Computed values

rev-vdW-DF2 run on orthorhombic CoAgO₄ (No. 38), at the lattice parameters of CoCuO₄ finished: density of states within about 0.2 eV of the Fermi level = 0.667 states/eV per atom